First-principles data

Compound & Symmetry & Theory & Atomic volume [Å³/atom] \\
\hline
HfAl & P-6m2 & DFT-PBE & 19.6 \\